DFT results

- TiMo<sub>2</sub>Al<sub>9</sub> intermetallic in Fmmm, No. 69: EAM (force field) (remark: doubtful: it relaxed to a cell whose proportions differ from the given one's by over 8%) softest optical mode frequency at q = 0 (negative if unstable) 51.16 cm^-1
- LaTi<sub>2</sub>Zn intermetallic in P4/mmm, No. 123: GGA-PBEsol softest optical mode frequency at q = 0 (negative if unstable) 92.92 cm^-1
- PtS in P42/mmc, +2% uniaxial strain along [100]: r²SCAN unit-cell edge length c 6.067 Å, density 9.985 g/cm3, average nearest-neighbor distance 2.324 Å, shortest Pt nearest-neighbour distance 2.321 Å, distance from Pt to its farthest first-shell neighbor 2.333 Å, mean strain normal to the load axis -0.407 % [lab value: unstrained PtS (tetragonal, B17, P42/mmc): a = 3.469, c = 6.109 Å; unstrained PtS (tetragonal, P42/mmc): density = 10.25 g/cm³ (298 K)]
- indium selenoiodide (InSeI) in C2/m, No. 12: HSE06+D3 density 4.843 g/cm3, average nearest-neighbor distance 2.645 Å, unit-cell edge length b 4.177 Å, unit-cell edge length c 7.473 Å, conventional unit cell angle β 118.3 °, mean bond length between the In site and its 4 nearest neighbours 2.654 Å [lab value: InSeI (tetragonal, I41/a): density = 4.69 g/cm³ (experimental density, not X-ray)]
- GeSb2Te4 in R3m: rVV10 softest optical mode frequency at q = 0 (negative if unstable) 31.55 cm^-1
- ordered In<sub>0.5</sub>Ga<sub>0.5</sub>As in P3m1, No. 156: GGA-PBEsol (remark: without LO-TO splitting) ω<sub>max</sub>(Γ) 243 cm^-1
- rubidium silver rhodium hydride (Rb<sub>2</sub>AgRhH<sub>6</sub>) in P-3m1, No. 164, -1.5% biaxial strain in the (0001) plane: GGA-PBEsol mean atomic volume 16 Å3/atom
- Zr<sub>4</sub>AuIn<sub>3</sub> intermetallic in P4/mmm, No. 123: optB88-vdW mean atomic volume 21 Å3/atom